{"formula": "N on O's site in amorphous Ga2O3", "case": "charge +1, as N bonded to an O, with O bonded to Ga at 1.97 Å, Ga at 2.27 Å, Ga at 2.29 Å, and N bonded to Ga at 1.92 Å, Ga at 1.97 Å, Ga at 2.05 Å", "xc": "r²SCAN", "remark": "a learned potential made the glass", "O–N bond distance [angstrom]": 1.535, "highest local vibrational mode frequency of the defect (harmonic, frozen host) [cm⁻¹]": 739, "Bader effective charge of that O [e]": -0.88, "Bader effective charge of that N [e]": -0.92}
{"formula": "nitrogen substituting for oxygen in amorphous indium zinc oxide with In:Zn = 2:1", "case": "charge +1, as N bonded to an O, with O bonded to Zn at 1.90 Å, Zn at 2.07 Å, Zn at 2.32 Å, and N bonded to Zn at 1.92 Å, In at 2.19 Å, In at 2.20 Å", "xc": "r²SCAN", "remark": "a learned potential made the glass", "O–N bond distance [angstrom]": 1.549, "highest local vibrational mode frequency of the defect (harmonic, frozen host) [cm⁻¹]": 749, "Bader effective charge of that O [e]": -0.88, "Bader effective charge of that N [e]": -0.92}
{"formula": "N_O defect in a-In-Ga-Zn-O with a cation ratio of In:Ga:Zn = 5:1:6", "case": "charge +1, as N bonded to an O, with O bonded to Zn at 2.02 Å, In at 2.18 Å, and N bonded to Zn at 1.92 Å, Zn at 1.93 Å, Zn at 2.01 Å", "xc": "r²SCAN", "remark": "a learned potential made the glass", "O–N bond distance [angstrom]": 1.541, "highest local vibrational mode frequency of the defect (harmonic, frozen host) [cm⁻¹]": 733, "Bader effective charge of that O [e]": -0.89, "Bader effective charge of that N [e]": -0.87}
{"formula": "substitutional nitrogen impurity (N_O) in amorphous InGaZnO₄ prepared by melt quenching at 270 K/ps", "case": "charge +1, as N bonded to an O, with O bonded to In at 2.20 Å, In at 2.55 Å, and N bonded to Ga at 1.92 Å, Zn at 2.05 Å, In at 2.11 Å", "xc": "r²SCAN", "remark": "a learned potential made the glass", "O–N bond distance [angstrom]": 1.542, "highest local vibrational mode frequency of the defect (harmonic, frozen host) [cm⁻¹]": 731, "Bader effective charge of that O [e]": -0.89, "Bader effective charge of that N [e]": -0.92}